Q: What does B2GP-PLYP-D3(BJ)//ωB97X-D3(BJ) give for the gas-phase dissociative ionization e⁻ + Fe(acac) → Fe⁺ + acac + 2 e⁻ (acac: acetylacetonato) (remark: not checked against measurements; a ground state's spin is unsure)?
A: The 0 K thermochemical limit for the reaction is 11.26 eV.